Compound  Case  Theory  Remark  r(H-O), average bond length for added H atoms bonded to 1 O [Å]
fluorinated α-Al2O3 (0001) surface with 15.3 bridging F/nm², after uptake of 5.8 HF/nm²  surface unit cell of 1.37 nm²  r2SCAN+rVV10  a rebuilt layer, which a real surface needn't reach  0.992